Computed values

| formula | symmetry | system | theory | remark | electron work function [eV] |
|---|---|---|---|---|---|
| Zr2TiZn3 | P4/mmm | (101) surface, 6.1 Å film | DFT (LDA) | - | 4.04 |
| Hf₂Zr₃Rh₃(1 0 0) slab | No. 71 | thickness t = 8.5 Å | MGGAC | - | 3.83 |
| 1T-CoSe₂ | - | nanosheet, 3-layer | r2SCAN+rVV10 | - | 5.78 |
| Ti₄PdS₈(1 1 0) slab | No. 119 | thickness t = 9.9 Å | TM | doubtful | 5.35 |
| Mg₃Ir₂Cu(1 0 0) slab | No. 65 | thickness t = 8.6 Å | DFT-PBEsol | - | 3.87 |
| TiMnRhCo | F-43m | (110) surface, 4.2 Å film | BEEF-vdW | - | 4.51 |
| HfZrBiSb | - | thin (112̄0)-oriented layer, around 10 angstroms thick, outermost bismuth swapped out for lead | DFT-r2SCAN | - | 3.99 |
| Y₄NbN₅(1 0 0) slab | No. 79 | thickness t = 11.2 Å | DFT-PBEsol | - | 2.10 |
| Ba₂TaS₂Se₂(1 0 0) slab | No. 139 | thickness t = 9.5 Å | DFT-PBEsol | - | 3.34 |
| Sc5ZrAu4 | P4/mmm | (110) surface, 9.3 Å film | mBEEF | - | 3.61 |
| Ba₃Ag₂Sn₂(0 1 0) slab | No. 12 | thickness t = 7.4 Å | AM05 | - | 1.92 |
| Nb₂CSe₂ | - | Si_C center in a sheet, substitution level 1/9 | DFT-PBEsol | - | 5.07 |